Cs2TeCl4F2 (I4/mmm); HSE06; calculated band-gap energy 3.43 eV
Pt2TeI6 (P-1, triclinic); HSE06; calculated band-gap energy 1.06 eV
Pb2InO3Br (P2221, orthorhombic); r2SCAN+rVV10; calculated band-gap energy 1.89 eV
Gd3AuO4F2 (P-1, triclinic); r2SCAN; calculated band-gap energy 3.35 eV
TbAu3Cd3 (Fmm2, orthorhombic); r2SCAN (remark: 4f levels left out); calculated band-gap energy 0.00 eV
GdPtZn2Ga2 (Cmcm, orthorhombic); r2SCAN+rVV10; calculated band-gap energy 0.00 eV
Na2MgIn2S5 (R3m, rhombohedral); HSE06; calculated band-gap energy 1.18 eV
Li2V(PO4)F2 (C2, monoclinic); r2SCAN+U; calculated band-gap energy 1.72 eV